CGeV2 MAX phase; r2SCAN-L (remark: the same as without the splitting, since it is a metal in r²SCAN-L); top Γ-point phonon frequency ν_max with the long-range dipole-dipole (LO-TO) correction 655 1/cm
ZrW2O8 (space group P213); r2SCAN+rVV10; formation enthalpy -2.6 eV per atom